{"compound": "GaAs", "space_group": "F-43m, no. 216", "system": "vacancy Frank partial, Burgers vector 1/3⟨111⟩, line along ⟨110⟩, fault plane (111), core structure: 5/7 ring, with every atom fourfold, dipole array with cores 17 Å apart", "method": "r2SCAN", "remark": "not checked against measurements; the cell has little or no gap, so it may not be converged", "d_min(Ga-As) at the As core [Å]": 2.36, "length of the most extended gallium–arsenic bond at the arsenic core [Å]": 2.63, "shortest As-As bond length at the As core [Å]": 2.39, "maximum As–As bond length at the As core [Å]": 2.71}
{"compound": "AlN(0001) face with θ_NH2 = 3/4 and θ_NH3 = 1/4 on the topmost Al sites", "system": "etch step *Al + *NH2 + HI(g) → *Al-I + NH3(g) (HI turning NH2 into NH3), periodic slab with a lateral area of 1.00 nm²", "method": "RPBE//r2SCAN+rVV10", "remark": "not checked against measurements; a better way to the gas may need less; a higher saddle may lie on the way; other bonds change too; the polar slab has an unscreened field; the saddle covers only a later part of the step; the saddle may be that of another motion", "largest forward energy span between any two states of the reaction profile, including desorption [eV]": 1.39}
{"compound": "the aqueous oxidation of the Si-H bond of Si(GeH3)F2-H (a cluster model of SiGe) by H2O2", "system": "3 further explicit waters, etchant at 1 mol/L, multistep oxidation", "method": "ωB97M-V/SMD//B3LYP-D4", "remark": "this method missed its lab check", "complexation free energy at 25 °C (reactant complex minus separated reactants) [kJ mol⁻¹]": 26.4, "ΔG at 25 °C from the separated reactants to the first transition state (Si–O bond formation with hydrogen transfer) [kJ mol⁻¹]": 38.6, "G_rel of the intermediate (adduct, 25 °C, separated reactants as reference) [kJ mol⁻¹]": 34.5, "ΔG of the product complex vs. separated reactants (25 °C) [kJ mol⁻¹]": -437.8}
{"compound": "self-trapped holes (a peroxide at charge +2) in amorphous Ga2O3", "system": "on atoms within a few Å of an O site at the top of the valence band, originally bonded to Ga at 1.78 Å, Ga at 1.78 Å, Fermi level at the conduction band minimum, against the perfect film", "method": "HSE06 (relaxed in HSE06)", "remark": "a learned potential made the glass; not checked against measurements, and a related check on crystals missed; one site in one model", "energy of formation for charge state +2 [eV]": 5.37, "energy of formation for charge state +1 [eV]": 3.01}